First-principles data

[SevenNet-0 (machine-learned potential)] YScN2 in C2/m, +1.6% uniaxial strain along [100], other dimensions held: energy difference ΔE with respect to the unstrained lattice = 3.354 meV atom⁻¹, uniaxial stress (tension positive) = 5.065 GPa
[PET-OMat-S (machine-learned potential)] LaCrGe3 in P63/mmc, No. 194, biaxial ε_∥ = -1.5%, (10-10) plane: energy difference ΔE with respect to the unstrained lattice = 5.183 meV atom⁻¹, direction-averaged in-plane stress σ_ip (positive for tension) = -2.957 GPa
[PBE+D3] bismuth tellurochloride, 2D sheet, uniaxial strain of +1.6% parallel to the shortest primitive vector: energy difference ΔE with respect to the unstrained lattice = 1.405 meV atom⁻¹, in-plane uniaxial stress (+ tensile, − compressive) = 0.462 N/m
[PET-OMat-S (machine-learned potential)] chromium oxybromide, 2D sheet, biaxially strained in plane by -1.5%: energy difference ΔE with respect to the unstrained lattice = 5.154 meV atom⁻¹, average in-plane stress σ_2D (+ tensile, − compressive) = -2.585 N/m